DFT results

[HSE06] AlGeO3 (space group No. 12): εs = 11.6
[r2SCAN+U, with HSE06's ε∞] TaVO4 (space group No. 109): εs = 39.9
[r2SCANh] LiTiOF3 (space group No. 7): εs = 16.6
[r2SCANh] NaLaHg2Ti4O12 (space group No. 44): εs = 174.1
[HSE06] titanium(IV) oxide (space group No. 60): εs = 272.8; vs expt.: TiO2 (tetragonal): static permittivity 100 (at 1 MHz)
[r2SCAN+rVV10] K2Cd6Te7 (space group P42nm): εs = 10.5
[r2SCAN+U+rVV10, with HSE06's ε∞] PbCu2O3 (space group No. 59): εs = 13.8
[r2SCANh] Ga4Al2P4S3 (space group No. 31): εs = 9.1
[r2SCAN+U, with HSE06's ε∞] chromium(III) vanadate (space group No. 74): εs = 19.8
[r2SCAN+U, with HSE06's ε∞] SrFeP2O7 (space group P21/c): εs = 7.5
[r²SCAN] calcite-type gallium orthoborate: εs = 10.0
[r²SCAN] AlNb3O6 (space group No. 182): εs = 13.3
[r2SCAN, with HSE06's ε∞] KRuO3 (space group No. 194): εs = 31.4
[r2SCANh] IrTa3O9 (space group No. 173): εs = 37.0
[r2SCAN+U, with HSE06's ε∞] lithium nickel dioxide (space group No. 59): εs = 14.4
[r2SCAN+U, with HSE06's ε∞] Na4CrSbO6 (space group No. 5): εs = 8.8
[r²SCAN] Zr2TiO6 (space group No. 60): εs = 43.0
[r²SCAN] Hf7TiO16 (space group No. 115): εs = 33.5
[r²SCAN] AlSnF5 (space group No. 19): εs = 11.0
[PBEsol+U] rhombohedral BiFeO3 (space group R3c): εs = 44.8; vs expt.: static permittivity 100 (approximate value, epsilon33)
[r2SCANh] CuAu-ordered GaAlAs2 (space group P-4m2): εs = 11.2
[PBE0] ErReO5 (space group I-4): εs = 4.8
[r²SCAN] niobium oxide phosphate (space group No. 9): εs = 12.2
[r²SCAN] barium perrhenate (space group No. 82): εs = 5.7